Calculated properties

[r2SCAN] Ca(SCN)2 (P-421m): D_calc = 2.04 g/cm³, signed distance to the hull of all other phases (positive above) = 278 meV/atom, cohesive energy of the solid = 5.12 eV/atom